First-principles data

B5N4As in I-4, tetragonal
functional: TASK
directional harmonic mean hole mass ⟨1/m_h*⟩⁻¹: 0.523 mₑ

Mn2As3P5 in P1, triclinic
functional: r²SCAN
remark: doubtful: the gap is so narrow that the bands may be inverted
directional harmonic mean hole mass ⟨1/m_h*⟩⁻¹: 1.157 mₑ

Pb2OSe in I-42d, tetragonal
functional: r²SCAN
directional harmonic mean hole mass ⟨1/m_h*⟩⁻¹: 0.594 mₑ

SrGe2BrCl5 in Cm, monoclinic
functional: r2SCAN+rVV10
remark: doubtful
directional harmonic mean hole mass ⟨1/m_h*⟩⁻¹: 1.716 mₑ

Na2YScS4 in P2/m, monoclinic
functional: GGA-PBEsol
directional harmonic mean hole mass ⟨1/m_h*⟩⁻¹: 0.506 mₑ
shear modulus (VRH average): 33.84 GPa
E_Hill: 83.40 GPa
maximum zone-centre vibrational frequency of the computational cell: 305.5 1/cm
Poisson's ratio (Hill): 0.232
polycrystalline longitudinal sound velocity: 5.630 km s⁻¹

LiNbRhIn in F-43m, cubic
functional: GGA-PBEsol
directional harmonic mean hole mass ⟨1/m_h*⟩⁻¹: 0.291 mₑ

BaAl2Te2Se2 in Pnc2, orthorhombic
functional: DFT-LDA
remark: doubtful
directional harmonic mean hole mass ⟨1/m_h*⟩⁻¹: 0.701 mₑ

Cs2CaCdSb2 in P-4m2
functional: r²SCAN
directional harmonic mean hole mass ⟨1/m_h*⟩⁻¹: 0.642 mₑ

LiCuSc2Te4 in I-42m
functional: DFT-LDA
directional harmonic mean hole mass ⟨1/m_h*⟩⁻¹: 1.111 mₑ
shear modulus (VRH average): 6.15 GPa
E_Hill: 17.52 GPa
elastic tensor component C11: 44.22 GPa
elastic tensor component C12: 36.82 GPa

Pb3CdS2Se2 in R-3m, rhombohedral
functional: GGA-PBEsol
directional harmonic mean hole mass ⟨1/m_h*⟩⁻¹: 0.340 mₑ
shear modulus (VRH average): 24.09 GPa
E_Hill: 63.93 GPa
elastic tensor component C11: 87.99 GPa
elastic tensor component C12: 48.63 GPa

K4BeBi2 in R-3m, rhombohedral
functional: GGA-PBEsol
remark: doubtful
directional harmonic mean hole mass ⟨1/m_h*⟩⁻¹: 1.463 mₑ

Pb6SeSTe4 in C2/m, monoclinic
functional: DFT-LDA
remark: doubtful
directional harmonic mean hole mass ⟨1/m_h*⟩⁻¹: 0.076 mₑ

Pb2BiNbO6 in C2/m, monoclinic
functional: r²SCAN
directional harmonic mean hole mass ⟨1/m_h*⟩⁻¹: 0.490 mₑ

Mg3HgS4 in P-43m, cubic
functional: EV93
directional harmonic mean hole mass ⟨1/m_h*⟩⁻¹: 0.658 mₑ

Sc4InN5 in Immm, orthorhombic
functional: r2SCAN+D3(BJ)
directional harmonic mean hole mass ⟨1/m_h*⟩⁻¹: 0.490 mₑ

BaCu2SnS3Se in P1, triclinic
functional: GGA-PBEsol
directional harmonic mean hole mass ⟨1/m_h*⟩⁻¹: 0.349 mₑ
maximum zone-centre vibrational frequency of the computational cell: 366.6 1/cm